DFT results

When a Sc-for-Y substitution in bixbyite yttrium sesquioxide (charge +1, spin 1/2, on the Y site with 6 O at a mean 2.28 Å, about C1 symmetry, nucleus: Y with 6 O at 2.16 to 2.64 Å, 2.64 Å from the atom with the most spin) is calculated with PBEsol on HSE06 geometries (remark: the isotropic part lacks core polarization), the isotropic part of the ⁸⁹Y hyperfine tensor is 5.68 MHz and the A_dip(⁸⁹Y) (A∥ = A_iso + 2A_dip) is -0.94 MHz. We ran r2SCAN on HSE06 geometries on a Mg-for-Al substitution paired with an Y-for-Al substitution in sapphire (aluminum(III) oxide) (charge 0, spin 1/2, about C1 symmetry, nucleus: Y with 8 O at 2.07 to 3.05 Å, part of the defect, 4.12 Å from the atom with the most spin) (remark: the isotropic part lacks core polarization) and found that its isotropic part of the ⁸⁹Y hyperfine tensor is -13.1 MHz and its A_dip(⁸⁹Y) (A∥ = A_iso + 2A_dip) is -5.40 MHz. We ran r2SCAN on HSE06 geometries on Y on Zr's site next to interstitial H in HfZrO4 (Pc) (polar orthorhombic phase, Hf and Zr in alternate (001) planes, charge -1, spin 1/2, about C1 symmetry, nucleus: Y with 7 O at 2.15 to 2.36 Å and 1 H at 2.69 Å, part of the defect, 5.09 Å from the atom with the most spin) (remark: hardly checked against measurements for such a metal; this charge is never the stable one; the isotropic part lacks core polarization) and found that its isotropic part of the ⁸⁹Y hyperfine tensor is 0.95 MHz and its A_dip(⁸⁹Y) (A∥ = A_iso + 2A_dip) is -0.10 MHz. We ran PBEsol on HSE06 geometries on Al on Ge's site next to Y on Ge's site in α-quartz GeO2 (P3121) (charge -1, spin 1/2, about C1 symmetry, nucleus: Y with 4 O at 2.07 to 2.22 Å, part of the defect, 2.22 Å from the atom with the most spin) (remark: the isotropic part lacks core polarization) and found that its isotropic part of the ⁸⁹Y hyperfine tensor is 7.16 MHz and its A_dip(⁸⁹Y) (A∥ = A_iso + 2A_dip) is -2.27 MHz. We ran PBEsol on HSE06 geometries on an Y-for-Hf substitution paired with an O-site vacancy in ferroelectric orthorhombic hafnium(IV) oxide (charge +2, spin 1/2, on the O site with 3 Hf at a mean 2.10 Å, about C1 symmetry, nucleus: Y with 7 O at 2.17 to 2.82 Å, part of the defect, 2.34 Å from the atom with the most spin) (remark: the electron may be partly the host's own; the isotropic part lacks core polarization) and found that its isotropic part of the ⁸⁹Y hyperfine tensor is 1.04 MHz and its A_dip(⁸⁹Y) (A∥ = A_iso + 2A_dip) is -0.65 MHz.